Calculated properties

Calculations on Ge3 Se2 Te1 in P2<sub>1</sub>/m, monoclinic with WC (remark: doubtful: it includes the strain energy of another functional's geometry) yield a ΔE<sub>f</sub> of -0.19 eV atom⁻¹. Calculations on Cd1 Mg2 Sc6 Zn3 in Cmmm, orthorhombic with AM05 (remark: doubtful: it includes the strain energy of another functional's geometry) yield a ΔE<sub>f</sub> of -0.25 eV atom⁻¹. With RPA@r²SCAN, we obtain for As2 Pt1 Sr1 in P2/m, monoclinic (remark: doubtful: it includes the strain energy of another functional's geometry) a ΔE<sub>f</sub> of -0.88 eV atom⁻¹. Calculations on SrAu4In in F-43m with HSE06 hybrid DFT (remark: doubtful: it includes the strain energy of another functional's geometry) yield a ΔE<sub>f</sub> of -0.42 eV atom⁻¹. With r²SCAN+D3(BJ), we obtain for Mg5C in R-3m a ΔE<sub>f</sub> of 0.25 eV atom⁻¹. Calculations on WTi3N4 in Pmm2 with MACE-MPA-0 (machine-learned potential) yield a ΔE<sub>f</sub> of -1.22 eV atom⁻¹. With PET-OMat-S (machine-learned potential), we obtain for Ca2Mn2Rh2As3P in C2 a ΔE<sub>f</sub> of -0.72 eV atom⁻¹. Calculations on ordered Sn<sub>0.5</sub>Si<sub>0.375</sub>Ge<sub>0.125</sub> in Cm, monoclinic with DFT (PBEsol) yield a ΔE<sub>f</sub> of 0.10 eV atom⁻¹. Calculations on Rh3 Ta1 in P6<sub>3</sub>/mmc, hexagonal with DFT (PBEsol) yield a ΔE<sub>f</sub> of -0.60 eV atom⁻¹. With PET-OMat-S (machine-learned potential), we obtain for Al2 Co3 Ge1 in P4/mmm, tetragonal a ΔE<sub>f</sub> of -0.42 eV atom⁻¹. With GAM, we obtain for Ge1 Hf1 O8 Ti2 in Cmm2, orthorhombic (remark: doubtful: it includes the strain energy of another functional's geometry) a ΔE<sub>f</sub> of -2.37 eV atom⁻¹. With r2SCAN meta-GGA, we obtain for Ir1 Pt1 Ta1 Zn1 in I-4m2, tetragonal a ΔE<sub>f</sub> of -0.65 eV atom⁻¹. With PET-OMat-S (machine-learned potential), we obtain for Cs1 La1 Se1 Te1 in R3m, rhombohedral a ΔE<sub>f</sub> of -1.65 eV atom⁻¹. Calculations on I6 Li2 Sn1 in R-3, rhombohedral with rVV10 yield a ΔE<sub>f</sub> of -1.07 eV atom⁻¹. With DFT (PBEsol), we obtain for As1 Cu1 Na2 Te4 in I-42m, tetragonal a ΔE<sub>f</sub> of -0.17 eV atom⁻¹. With r2SCAN meta-GGA, we obtain for Si8 Ta1 Ti3 in C222, orthorhombic a ΔE<sub>f</sub> of -0.52 eV atom⁻¹.